Computed values

Crystal & Space group & System & observed & Method & Remark & Result \\
\hline
PdF2 & Pa-3 & - & - & hybrid DFT (HSE06) & - & calculated band gap 3.02 eV \\
Ga₂FeN₃ & Cmc2₁ & - & - & HSE06, on the structure from r2SCAN & - & electronic permittivity 6.30 \\
TlKSe & Pnma & - & - & r2SCAN+rVV10 & - & magnetic moment 0.00 μB/atom \\
Ti₂MnGeO₆ & R3 & - & - & r2SCAN+U & - & magnetic moment 0.00 μB/atom \\
InSnSe3 & R-3 & - & - & r2SCAN+rVV10 & - & shear modulus 16 GPa; Young's modulus 41 GPa \\
Sr2LaCu2Si2S & R-3m & - & - & DFT (r2SCAN) & - & magnetic moment 0.00 μB/atom \\
In₂AgLiTe₄ & Pc & - & - & Boltzmann equation in r2SCAN & - & share of the lattice thermal conductivity that is tunnelling between modes at 300 K by the Boltzmann equation in r2SCAN 3.27 %; ratio of the best direction's lattice thermal conductivity to the worst's at 300 K by the Boltzmann equation in r2SCAN 1.10; lattice thermal conductivity in its worst direction at 300 K by the Boltzmann equation in r2SCAN 1.74 W/(m K); mean width of the phonons, as a share of their frequency, in r2SCAN at 300 K 1.9 %; mean lattice thermal conductivity at 300 K by the Boltzmann equation in r2SCAN 1.83 W/(m K) \\
Bi₃Y₄O₆F₉ & Pc & - & - & DFT (r2SCAN) & - & density 6.78 g/cm³; energy above competing phases 26 meV/atom; cohesive energy 5.49 eV/atom \\
Zr₂CCl₂ & P-3m1 & - & - & DFT (r2SCAN) & - & density 4.64 g/cm³; energy above competing phases -118 meV/atom; cohesive energy 6.04 eV/atom; states at Fermi level 0.27 per eV per atom \\
Pt₄Li₃Ge & Cmmm & - & - & DFT (r2SCAN) & - & volume 13.0 Å³/atom \\
Sc₂Ca₃S₅ & R-3m & - & - & DFT (r2SCAN) & - & width of the clear window above the lowest plasmon 0.00 eV; width of the hyperbolic range of photon energy 0.70 eV; chroma C* 31; lightness L* 46; redness a* 25; yellowness b* 18 \\
KSbS₂ & Cc & - & KSbS2 (monoclinic, C2/c): density 3.26 g/cm³ (X-ray density) & r2SCAN+rVV10 & - & density 3.14 g/cm³; energy above competing phases 27 meV/atom; cohesive energy 3.31 eV/atom \\
FeGaRh2O6 & Pmmn & - & - & r2SCAN+U & - & magnetic moment 0.00 μB/atom \\
GaPd₂ & Pnma & - & - & DFT (r2SCAN) & - & calculated band gap 0.00 eV \\
MgLi₂B₄ & R-3m & - & - & DFT (r2SCAN) & - & bulk modulus 54 GPa \\
Pb₂PtZr₆ & P-62m & - & - & DFT (r2SCAN) & - & density 9.42 g/cm³; energy above competing phases -13 meV/atom; cohesive energy 5.56 eV/atom; states at Fermi level 0.80 per eV per atom \\
NiCo₄TiHf₄CaSb₆ & P3m1 & - & - & DFT (r2SCAN) & - & density 9.10 g/cm³; energy above competing phases 2 meV/atom; cohesive energy 4.91 eV/atom \\
BeGe₂Si₃As₂ & P-4m2 & - & - & DFT (r2SCAN) & - & bulk modulus 84 GPa \\
RhAgSe₂ & R3m & - & - & r2SCAN+rVV10 & - & density 7.47 g/cm³; energy above competing phases 60 meV/atom; cohesive energy 3.93 eV/atom \\
tenorite (CuO) & - & - & refractive index 2.63 (tenorite, at 589 nm), size of the birefringence 0.54 (tenorite, single crystal) & HSE06, on the structure from r2SCAN+U, of the electrons alone, at long wavelengths & - & refractive index in HSE06 2.283; birefringence in HSE06 0.235 \\
Zn₃Pt₃TiHf₂ & P6₃/mmc & - & - & DFT (r2SCAN) & the magnetic order is undecided & largest atomic moment 0.69 μB; magnetisation 0.00 T; size of the spin polarisation at Fermi level 0.00 %; lead of parallel spins over the best other order -2 meV per magnetic atom \\
ZrHf₃N₄ & Pm-3m & - & - & DFT (r2SCAN) & - & spin polarisation of the current, negative for the minority spin 0.00 %; lowest plasma frequency of any direction 9.03 eV; highest plasma frequency of any direction 9.03 eV; resistivity times mean free path 6.8 10⁻¹⁶ Ω m²; resistivity times mean free path, along the best axis 6.8 10⁻¹⁶ Ω m²; resistivity times mean free path, along the worst axis 6.8 10⁻¹⁶ Ω m² \\
CoYC & P4₂/mmc & - & - & PBEsol, at 300 K with vibrations & - & volume at 300 K with vibrations by PBEsol 14.73 Å³ per atom \\
Be₃N₂ & Ia-3 & temperature: 300 & - & Boltzmann equation in PET-MAD, on a structure that the potential relaxed and DFT didn't & - & mean lattice thermal conductivity at 300 K by the Boltzmann equation in a learned potential 43.41 W/(m K); lattice thermal conductivity in its best direction at 300 K by the Boltzmann equation in a learned potential 43.41 W/(m K); lattice thermal conductivity in its worst direction at 300 K by the Boltzmann equation in a learned potential 43.41 W/(m K); ratio of the best direction's lattice thermal conductivity to the worst's at 300 K by the Boltzmann equation in a learned potential 1.00; mean lattice thermal conductivity with one isotope of each element at 300 K by the Boltzmann equation in a learned potential 43.44 W/(m K); mean width of the phonons, as a share of their frequency, at 300 K by the Boltzmann equation in a learned potential 0.62 % \\